Formula  Symmetry  Case  Theory  Lowest zone-center optical phonon frequency (negative if imaginary) [1/cm]
KB3S5  No. 1  ε_[010] = +1.2%, uniaxial  hybrid DFT (HSE06)  62.76
AuAsTe4  No. 12  under 6 GPa  PET-OMat-S (machine-learned potential)  45.58